monoclinic Rb2InGaAs2O (Cm, no. 8), under 2 GPa
functional: r2SCAN meta-GGA
computed energy gap: 1.45 eV